Computed values

Task: estimate the transition-state theory on HSE06-D3(BJ)//r2SCAN+rVV10 result for the reaction O-H* + MoO2Cl2 → O-MoO2Cl* + HCl at a full inhibitor layer of methanesulfonic acid (bound by MeSO3H + OH* → CH3SO3* + H2O; 3.4 per nm²), less one molecule per cell, on amorphous SiO₂ film surface with an areal OH density of 4.1/nm² (10 Pa gas pressure, 1.45 nm² cell) (remark: not checked against measurements; one patch of a glass that a learned potential made; the slab has a lower form; with estimated vibrations).
Answer: Arrhenius activation energy for reaction from the adsorbed state (400 °C) 0.97 eV, log10(k/s⁻¹) from the adsorbed state at 400 °C 4.3, log10 of the reverse rate constant in s⁻¹ at 400 °C 12.7 and decadic logarithm of the reaction probability per incident molecule at 400 °C -7.0